NiAs-type MnSe [P63/mmc], transition: Néel
functional: r²SCAN linear response, mean field
mean-field Néel temperature by linear response: 631 K